Calculations on the reaction B-O + HF → B-F + H-O of one molecule with one B-O bond in borophosphosilicate glass with a 3:2:14 molar ratio of boron to phosphorus to silicon (model composition Si28B6P4O75) (for cleavage of one typical 1.35 Å bond between the B under attack (bound to 3 O) and the departing O (bound to 1 B and 1 Si, bond angle 142°)) with r2SCAN+rVV10 (remark: the glass is a bond-switching model; the highest of 2 saddles) yield a ΔE_ZPE at the TS (vs. free gas + empty glass) of -0.02 eV.
With r2SCAN+rVV10, we obtain for the reaction Si-O + H2O → Si-OH + H-O of one molecule with one Si-O bond in HfSiO4 in non-crystalline form (single site picked for low TS energy, d(Si–O) = 1.65 Å, attacked Si coordination 4 O, leaving O coordination 1 Si + 2 Hf, angles to the bond at that O = 102°, 127°) (remark: a learned potential made the glass; other bonds change too; the highest of 2 saddles; rough, as the saddle's unstable mode wasn't resolved; the attacked bond doesn't fully break; a higher saddle may lie on the way) a ΔE_ZPE at the TS (vs. free gas + empty glass) of 0.10 eV.
With r2SCAN+rVV10, we obtain for the reaction Si-O + H2O → Si-OH + H-O of one molecule with one Si-O bond in SiO2 in non-crystalline form (one site chosen for a low-lying TS, d(Si–O) = 1.63 Å, ∠Si–O–Si = 117°, 4 O on the attacked Si, 2 Si on the leaving O) (remark: a learned potential made the glass; the attacked bond doesn't fully break) a ΔE_ZPE at the TS (vs. free gas + empty glass) of -0.02 eV and a zero-point vibrational energy correction to the reaction energy (isolated molecule and bare glass as reactants) of 0.10 eV.
Calculations on the reaction Ti-O + HF → Ti-F + H-O of one molecule with one Ti-O bond in TiO2 in non-crystalline form (one site chosen for a low-lying TS, d(Ti–O) = 1.78 Å, ∠Ti–O–Ti = 131°, 5 O on the attacked Ti, 2 Ti on the leaving O) with r2SCAN+rVV10 (remark: a learned potential made the glass; other bonds change too; the attacked bond doesn't fully break; the energy may include a settling of the glass) yield a ΔE_ZPE at the TS (vs. free gas + empty glass) of -0.02 eV and a zero-point vibrational energy correction to the reaction energy (isolated molecule and bare glass as reactants) of 0.09 eV.
Calculations on the reaction O-H* + HfCl4 → O-HfCl3* + HCl (first ligand exchange) on a-InGaZnO4 with 6.9 OH/nm² (lateral cell area of 1.16 nm²) with r2SCAN+rVV10 (remark: one patch of a glass that a learned potential made) yield a ZPE correction to the apparent activation barrier, measured from the separated reactants of -0.10 eV and a ZPE correction to the reaction energy, separated reactants → separated products of -0.10 eV.
With r2SCAN+rVV10, we obtain for the reaction Si-O + H2O → Si-OH + H-O of one molecule with one Si-O bond in organosilicate glass (SiCOH) with two methyl groups to three Si (modelled as Si27C18O45H54) (at one 1.62 Å bond picked as typical, with the attacked Si bonded to 3 O and 1 C, and the leaving O to 2 Si at an angle of 150° to the bond) (remark: the glass is a bond-switching model; rough, as the saddle's unstable mode wasn't resolved) a ΔE_ZPE at the TS (vs. free gas + empty glass) of 0.03 eV.
Calculations on the reaction Si-CH3 + H2 → Si-H + CH4 of one molecule with one Si-CH3 bond in methyl-terminated OSG (SiCOH) with Me/Si ≈ 0.33 (Si30C10O55H30 cell) (site selected for a low-lying product state, Si–C distance 1.83 Å, first shell of 3 O and 1 C for the attacked Si, 3 H and 1 Si for the leaving C, Si–C–neighbor angles 110°, 111°, 112°) with r2SCAN+rVV10 (remark: the glass is a bond-switching model; other bonds change too) yield a ΔE_ZPE at the TS (vs. free gas + empty glass) of 0.13 eV.
With r2SCAN+rVV10, we obtain for the reaction Si-N + H2O → Si-OH + H-N of one molecule with one Si-N bond in amorphous SiOCN network in which 11% of the atoms are hydrogen (simulation cell Si40O40N18C10H14) (single site selected for low ETS, d(Si–N) = 1.68 Å, attacked Si bonded to 3 O + 1 N, leaving N to 1 H + 2 Si at θ = 118°, 125° from this bond) (remark: the glass is a bond-switching model; the attacked bond doesn't fully break) a ΔE_ZPE at the TS (vs. free gas + empty glass) of 0.02 eV and a zero-point vibrational energy correction to the reaction energy (isolated molecule and bare glass as reactants) of 0.18 eV.
With r2SCAN+rVV10, we obtain for the reaction Ta-O + HF → Ta-F + H-O of one molecule with one Ta-O bond in amorphous Ta2O5 (at one 1.84 Å bond picked as typical, with the attacked Ta bonded to 6 O, and the leaving O to 2 Ta at an angle of 145° to the bond) (remark: a learned potential made the glass; other bonds change too; the attacked bond doesn't fully break; a higher saddle may lie on the way) a ΔE_ZPE at the TS (vs. free gas + empty glass) of 0.04 eV.
Calculations on the reaction Si-N + H2 → Si-H + H-N of one molecule with one Si-N bond in amorphous Si44N62H26 (a model of SiN:H at 20 at.% H concentration) (single typical site: bond length 1.71 Å, Si under attack with 4 N neighbors, departing N with 3 Si neighbors and angles to the bond of 117° and 126°) with r2SCAN+rVV10 (remark: the glass is a bond-switching model; the attacked bond doesn't fully break) yield a ΔE_ZPE at the TS (vs. free gas + empty glass) of 0.16 eV and a zero-point vibrational energy correction to the reaction energy (isolated molecule and bare glass as reactants) of 0.30 eV.
Calculations on the reaction Si-CH3 + H2 → Si-H + CH4 of one molecule with one Si-CH3 bond in hydrogenated amorphous silicon carbonitride (SiCN:H) with 39% H (modelled as Si36N22C28H54) (at one 1.87 Å bond picked for a low transition state, with the attacked Si bonded to 2 N and 2 C, and the leaving C to 3 H and 1 Si at angles of 109°, 110° and 114° to the bond) with r2SCAN+rVV10 (remark: the glass is a bond-switching model; other bonds change too) yield a ΔE_ZPE at the TS (vs. free gas + empty glass) of 0.11 eV.
Calculations on the reaction Zr-O + H2O → Zr-OH + H-O of one molecule with one Zr-O bond in ZrSiO4 in non-crystalline form (one scissile bond of 2.09 Å selected for a low-lying transition state, with 5 O around the target Zr and 3 Zr around the leaving O, whose other bonds are at 98° and 149° to it) with r2SCAN+rVV10 (remark: a learned potential made the glass; other bonds change too; the attacked bond doesn't fully break) yield a ΔE_ZPE at the TS (vs. free gas + empty glass) of 0.01 eV and a zero-point vibrational energy correction to the reaction energy (isolated molecule and bare glass as reactants) of 0.13 eV.
With r2SCAN+rVV10, we obtain for the reaction C3H8(g) → CH(CH3)2* + H* (dissociative adsorption) at two neighbouring top atoms (bare Si and bare Si) on otherwise H-covered 4H-SiC(0001) (0.98 nm² cell) (remark: its electronic state is in doubt) a ZPE correction to the apparent activation barrier, measured from the separated reactants of -0.19 eV, a zero-point energy correction to the adsorption energy before reaction of -0.01 eV and a zero-point vibrational contribution to the energy of reaction, with the separated reactants as the zero of energy and the product as the final state of -0.07 eV.
With r2SCAN+rVV10, we obtain for the reaction O-Zr(NMe2)3* + O3 → O-Zr(NMe2)2(NMeCH2-OOOH)* (oxidant's insertion; following O-H* + Zr(NMe2)4 → O-Zr(NMe2)3* + HNMe2; the grafted Zr is bonded to two O of the surface) on hydroxylated monoclinic ZrO2(-111), with 4.5 bridging OH per nm² (1.33 nm² cell) a ZPE correction to the apparent activation barrier, measured from the separated reactants of -0.09 eV and a zero-point vibrational contribution to the energy of reaction, with the separated reactants as the zero of energy and the product as the final state of 0.12 eV.
With r2SCAN+rVV10, we obtain for the reaction Si-O + H2O → Si-OH + H-O of one molecule with one Si-O bond in OSG (SiCOH) with one methyl group per Si atom (modeled as Si22C22O33H66) (one bond chosen as representative, 1.63 Å long, coordination 3 O + 1 C at the attacked Si and 2 Si at the leaving O, angle at that O 148°) (remark: the glass is a bond-switching model; rough, as the saddle's unstable mode wasn't resolved) a ΔE_ZPE at the TS (vs. free gas + empty glass) of 0.02 eV.
Calculations on the etch step (*N)SiF3 + HF(g) + HF(g) → *NH + HF(g) + SiF4(g) (HF breaking the last Si-N back bond, with a second HF as the proton's relay; once the site has reacted with 2 HF) on a-Si3N4 with coverages of 4.3 nm⁻² for F and 4.3 nm⁻² for NH (reaction site: Si, initial bonds to F: 1.57, 1.57 and 1.58 Å, to N: 1.68 Å, bond broken: 1.68 Å, cell area: 1.16 nm²) with r2SCAN+rVV10 (remark: one patch of a glass that a learned potential made; one site of one small amorphous model; the reference surface relaxed to a lower form; the surface is metastable, as it has a lower form) yield a change in zero-point energy from the separated reactants to the transition state of 0.09 eV.
With r2SCAN+rVV10, we obtain for the etch step (*Ge)SiCl3 + Cl(g) → *Ge• + SiCl4(g) (Cl• breaking the last Si-Ge back bond, from the Si side; once the site has reacted with 2 Cl2; Ge in place of three of the site's Si neighbours) on (2×1)-reconstructed Si(100) carrying one Cl on every dimer atom (A = 1.18 nm² per surface cell) (remark: includes the strain of a crowded layer; without the halogen atom's spin-orbit coupling) a zero-point vibrational energy correction to the TS energy, with separated reactants as the zero of energy of 0.00 eV and a zero-point correction to the adsorption energy before reaction of 0.01 eV.
With r2SCAN+rVV10, we obtain for the reaction Si-O + NH3 → Si-NH2 + H-O of one molecule with one Si-O bond in Si2N2O in non-crystalline form (for one 1.63 Å Si–O bond selected for low transition-state energy, attacked Si coordinated by 3 O and 1 N, leaving O by 2 Si, Si–O–Si angle 122°) (remark: a learned potential made the glass; the attacked bond doesn't fully break) a ΔE_ZPE at the TS (vs. free gas + empty glass) of -0.01 eV and a zero-point vibrational energy correction to the reaction energy (isolated molecule and bare glass as reactants) of 0.11 eV.
Calculations on the reaction Si-N + H2O → Si-OH + H-N of one molecule with one Si-N bond in silicon-rich hydrogenated amorphous silicon nitride (SiN:H) with 13% H (modelled as Si52N56H16) (at one 1.73 Å bond picked as typical, with the attacked Si bonded to 1 H, 2 N and 1 Si, and the leaving N to 3 Si at angles of 108° and 127° to the bond) with r2SCAN+rVV10 (remark: the glass is a bond-switching model; the attacked bond doesn't fully break) yield a ΔE_ZPE at the TS (vs. free gas + empty glass) of -0.01 eV and a zero-point vibrational energy correction to the reaction energy (isolated molecule and bare glass as reactants) of 0.12 eV.
Calculations on the reaction Sr-O + H2O → Sr-OH + H-O of one molecule with one Sr-O bond in amorphous SrTiO3 (at one 2.41 Å bond picked for a low product, with the attacked Sr bonded to 7 O, and the leaving O to 1 Ti and 3 Sr at angles of 98°, 112° and 116° to the bond) with r2SCAN+rVV10 (remark: a learned potential made the glass; other bonds change too; the attacked bond doesn't fully break) yield a ΔE_ZPE at the TS (vs. free gas + empty glass) of 0.02 eV and a zero-point vibrational energy correction to the reaction energy (isolated molecule and bare glass as reactants) of 0.10 eV.
Calculations on the reaction Si-O + H2O → Si-OH + H-O of one molecule with one Si-O bond in CaMgSi2O6 in non-crystalline form (at one 1.91 Å bond selected for low product energy, attacked Si coordinated by 5 O, leaving O by 2 Si and 1 Mg, its other bonds at 93° and 138° to the breaking bond) with r2SCAN+rVV10 (remark: a learned potential made the glass; other bonds change too; the highest of 2 saddles) yield a ΔE_ZPE at the TS (vs. free gas + empty glass) of 0.04 eV.
Calculations on the reaction NH2* + aniline → NHPh* + NH3 on amino-functionalized HfO2(001) (monoclinic phase, μ-NH2 coverage 3.8/nm², μ-OH coverage 3.8/nm²) (slab cell with a surface area of 1.06 nm²) with r2SCAN+rVV10 (remark: the slab has a lower form) yield a zero-point vibrational energy (ZPVE) correction to the transition-state energy vs separated reactants of -0.08 eV.
Calculations on the reaction Si-C + H2 → Si-H + H-C of one molecule with one Si-C bond in hydrogen-free silicon oxycarbide glass with 9 atomic percent carbon (simulated as Si42C10O64) (for a single site chosen for its low-energy transition state, bond length 2.05 Å, the Si under attack bound to 2 O and 2 C and the departing C to 4 Si, Si–C–Si angles to the bond 100°, 101° and 113°) with r2SCAN+rVV10 (remark: the glass is a bond-switching model; other bonds change too) yield a ΔE_ZPE at the TS (vs. free gas + empty glass) of 0.16 eV.
With r2SCAN+rVV10, we obtain for the reaction Si-CH3 + HCl → Si-Cl + CH4 of one molecule with one Si-CH3 bond in a-SiC:H with 42 at.% H (modeled as Si40C44H60) (at one 1.89 Å bond picked for a low product, with the attacked Si bonded to 4 C, and the leaving C to 3 H and 1 Si at angles of 104°, 109° and 122° to the bond) (remark: the glass is a bond-switching model; the highest of 2 saddles) a ΔE_ZPE at the TS (vs. free gas + empty glass) of -0.01 eV.